Calculated properties

* Ca2Ag2CTe (P-6m2, hexagonal), fixed Sr2Ag2CTe cell: GGA-PBEsol theoretical energy band gap 0.00 eV
* tantalum niobium oxide TaNbO5 (Cm, monoclinic): GGA-PBE (remark: doubtful: it relaxed to a cell whose proportions differ from the given one's by over 8%) hole effective mass mh* harmonically averaged over directions 1.272 mₑ
* TiNiCd intermetallic (P-62m, hexagonal): GGA-PBEsol volumetric mass density 8.132 g/cm³, mean distance to the closest neighbouring atom 2.641 Å, lattice constant a 7.428 Å, lattice parameter c 2.808 Å, mean Cd-site bond distance (CN = 4) 2.613 Å
* EuNi2Ge2 (I4/mmm), -0.5% uniaxial strain along [110]: GGA-PBE magnetization M 1.38 μ_B/atom
* Si3Ge2Sn (P3m1, trigonal): PET-MAD-S 1.6 (machine-learned potential) volume per atom 23.3 Å^3/atom
* CdZnSiO4 (Imma, orthorhombic): DFT-LDA (remark: doubtful) hole effective mass mh* harmonically averaged over directions 1.201 mₑ
* titanium cobalt silicide TiCo6Si6 (P6/mmm, hexagonal): SevenNet-l3i5 (machine-learned potential) formation energy from the elements -0.59 eV atom⁻¹
* scandium indium gallium selenide ScInGa2Se6 (P-3m1, trigonal): GGA-PBE theoretical energy band gap 0.00 eV
* GeSi2C2Sn (Imm2, orthorhombic), under 6 GPa pressure: PET-OMAD-S (machine-learned potential) volume per atom 14.4 Å^3/atom
* yttrium scandium nitride YScN2 (C2/m, monoclinic): GGA-PBE formation energy from the elements -2.00 eV atom⁻¹
* ordered Sc2Se0.5Te2.5 (Cm, monoclinic): PBE+D3(BJ) volumetric mass density 5.579 g/cm³, mean distance to the closest neighbouring atom 2.755 Å, lattice constant a 14.40 Å, b-axis lattice constant 3.859 Å, lattice parameter c 9.639 Å, lattice parameter β (conventional cell) 94.63 deg
* barium iron niobium oxide Ba2FeNbO6 (P4/mmm, tetragonal), (001) in-plane biaxial strain of +1.5%: GGA-PBEsol (remark: not the ground state) εzz (z normal to the (001) plane) -1.385 %